First-principles data

amorphous InGaZnO4, Zn atom (bonded to 4 O; 3.66 Å from the defect) at interstitial H (charge +1; as a hydroxyl; nearest metals In at 2.6 Å, In at 2.6 Å, In at 2.8 Å, Ga at 3.3 Å and In at 3.3 Å) | DFT-r2SCAN (remark: such values missed their lab check; a learned potential made the glass) | QCC C_Q for Zn-67: -29.6 MHz | quadrupole asymmetry parameter η: 0.76